Compound, Symmetry, Functional, Ordinary index no at 589 nm (E ⊥ c), Refractive index nc at 589 nm
Cl18GdTa6, "R-3, #148", r²SCAN+rVV10 shifted to the HSE06 gap, 1.71, 1.80